Simulation summary

Zn3Te2I2 [Pmn21]; r2SCAN+D4; holes' least distance to the next band, among the states near their edge: 0.28 eV; hole mass in the lightest direction: 0.45 mₑ; holes' distance to the next band at their edge: 0.39 eV; mean hole mass within the layers: 0.76 mₑ; distance from the electrons' edge to the other spin's: 0.00 eV; distance from the holes' edge to the other spin's: 0.00 eV
ZrRhBi [F-43m]; r2SCAN+D4; holes' least distance to the next band, among the states near their edge: 0.00 eV; hole mass in the lightest direction: 0.53 mₑ; hole mass in the heaviest direction: 0.53 mₑ; holes' distance to the next band at their edge: 0.00 eV
AsGa₃Se₂ [P3m1]; r2SCAN+D4; holes' least distance to the next band, among the states near their edge: 0.26 eV; hole mass in the lightest direction: 0.11 mₑ; hole mass in the heaviest direction: 1.51 mₑ; holes' distance to the next band at their edge: 0.36 eV; distance from the electrons' edge to the other spin's: 0.00 eV; distance from the holes' edge to the other spin's: 0.00 eV
GeTe₄Th [Cmc2₁]; r2SCAN+D4; holes' least distance to the next band, among the states near their edge: 0.16 eV; hole mass in the lightest direction: 1.09 mₑ; hole mass in the heaviest direction: 1.39 mₑ; holes' distance to the next band at their edge: 0.25 eV; ratio of the heaviest to the lightest electron mass within the layers: 1.7; electron mass in the lightest direction within the layers: 0.29 mₑ
Br₃Sb [P6₃/mmc]; r2SCAN+D4; holes' least distance to the next band, among the states near their edge: 0.04 eV; hole mass in the lightest direction: 0.36 mₑ; hole mass in the heaviest direction: 6.08 mₑ; holes' distance to the next band at their edge: 0.32 eV; limited density-of-states mass of the electrons: 2.14 mₑ
BrCuHgSe [Pmma]; r2SCAN+D4; holes' least distance to the next band, among the states near their edge: 0.00 eV; hole mass in the lightest direction: 0.93 mₑ; hole mass in the heaviest direction: 28.28 mₑ; holes' distance to the next band at their edge: 0.15 eV; ratio of the heaviest to the lightest electron mass within the layers: 2.3; electron mass in the lightest direction within the layers: 0.25 mₑ
AsITe [P2₁/m]; r2SCAN+D4; holes' least distance to the next band, among the states near their edge: 0.23 eV; hole mass in the lightest direction: 0.48 mₑ; hole mass in the heaviest direction: 2.28 mₑ; holes' distance to the next band at their edge: 0.58 eV; mean electron mass within the layers: 0.26 mₑ
Zr2RhIrBi2 [P-4m2]; r2SCAN+D4; holes' least distance to the next band, among the states near their edge: 0.00 eV; hole mass in the lightest direction: 0.56 mₑ; hole mass in the heaviest direction: 0.56 mₑ; holes' distance to the next band at their edge: 0.00 eV
mercury iodide HgI₂ [P3̄m1]; r2SCAN+D4; holes' least distance to the next band, among the states near their edge: 0.00 eV; hole mass in the lightest direction: 0.65 mₑ; hole mass in the heaviest direction: 2.52 mₑ; holes' distance to the next band at their edge: 0.00 eV; mean electron mass within the layers: 0.45 mₑ [lab value: HgI2 (phase not stated): hole mass 1.03 m_e (single crystal, in the basal plane, 1.2 K, cyclotron resonance)]
příbramite (CuSbSe2) [Pnma]; r2SCAN+D4; holes' least distance to the next band, among the states near their edge: 0.29 eV; hole mass in the lightest direction: 0.24 mₑ; hole mass in the heaviest direction: 1.04 mₑ; holes' distance to the next band at their edge: 0.43 eV
Ac2CoFeO6 [C2/m]; r2SCAN+U; holes' least distance to the next band, among the states near their edge: 0.00 eV; hole mass in the lightest direction: 0.81 mₑ; hole mass in the heaviest direction: 0.93 mₑ; holes' distance to the next band at their edge: 0.01 eV
BrScTe [P2₁/m]; r2SCAN+D4; holes' least distance to the next band, among the states near their edge: 0.29 eV; hole mass in the lightest direction: 0.24 mₑ; hole mass in the heaviest direction: 11.83 mₑ; holes' distance to the next band at their edge: 0.39 eV; ratio of the heaviest to the lightest hole mass within the layers: 3.9; hole mass in the lightest direction within the layers: 0.24 mₑ